Computed values

r2SCAN meta-GGA gives rhombohedral ScAlO3 (scandium orthoaluminate) (space group #161) (remark: doubtful) an electron band mass of 2.69 mₑ.